DFT results

silicon-rich hydrogenated amorphous silicon nitride (SiN:H) with 13% H (modelled as Si52N56H16), reaction Si-Si + NH3 → Si-NH2 + H-Si of one molecule with one Si-Si bond, at one 2.37 Å bond picked for a low product, with the attacked Si bonded to 3 N and 1 Si, and the leaving Si to 3 N and 1 Si at angles of 98°, 98° and 117° to the bond
functional: r²SCAN on r²SCAN+rVV10 geometries
remark: not checked against measurements; the glass is a bond-switching model; other bonds change too
energy of the molecular precursor state relative to the gas-phase molecule plus the empty glass: 1.48 eV